Simulation summary

Q: What does rev-vdW-DF2 give for cleavage of hydrogen from surface-bound CH<sub>3</sub>CH<sub>2</sub>CH<sub>2</sub>, with CH<sub>3</sub>CH<sub>2</sub>CH and H both staying adsorbed, on TaSi<sub>2</sub>(10-12) terminated by silicon (remark: this method missed its lab check)?
A: The E<sub>TS</sub> − E<sub>IS</sub>, with the adsorbed reactant as initial state is 0.76 eV.

Task: estimate the PBEsol result for a 6-atom W cluster on monolayer h-BN (lowest form found, unreacted with the surface) (remark: the same calculation in r2SCAN+rVV10 missed its lab check).
Answer: energy per atom to break the cluster up completely into isolated adatoms on the surface 5.17 eV, energy cost of splitting off one atom as an isolated adatom 6.92 eV, energy per metal atom referenced to the bulk phase of the metal 3.65 eV, mean adsorption energy per atom relative to free atoms (positive = exothermic) 5.49 eV, fragmentation energy into adsorbed clusters of 4 and 2 atoms 8.33 eV and fragmentation energy into adsorbed clusters of 3 and 3 atoms 7.47 eV

Task: estimate the transition-state theory on optB88-vdW//r2SCAN+rVV10 result for MoCl5 adsorbed on a full inhibitor layer of diethyl disulfide (bound by Et2S2 → 2 C2H5S*; 2.7 per nm²) on clean (110) surface of tungsten (1.48 nm² supercell, gas pressure 10 Pa) (remark: not checked against measurements; the inhibitors move aside, over an unknown barrier; with estimated vibrations).
Answer: log10 θ<sub>mol</sub>,eq (fractional, non-reactive) at 400 °C 0.0

Task: estimate the HSE06 on r2SCAN geometries result for an O atom (bonded to 4 In; 3.96 Å from the defect) at an O vacancy holding one H (charge -1; as H on metal; the missing O was bonded to 2 In, 1 Ga and 1 Zn; nearest metals Ga at 2.1 Å, In at 2.1 Å, Zn at 2.4 Å, In at 2.5 Å and In at 3.6 Å) in amorphous indium gallium zinc oxide with an atomic ratio of In:Ga:Zn = 3:2:1 (remark: such values missed their lab check; a learned potential made the glass; metals trap two of the electrons, and in HSE06 such forms are almost never as stable as charge +1; includes a lasting rearrangement of the glass).
Answer: C_Q (e²qQ/h) of ¹⁷O -2.28 MHz